gaseous SeBr2, name: selenium dibromide by ωB97M-V//ωB97X-D3(BJ) -> Se(4p) character of the hole left by vertical ionisation 66 %, Br(4p) character of the hole left by vertical ionisation 34 %, r.m.s. radius of the orbital that loses an electron on vertical ionisation 1.9 angstrom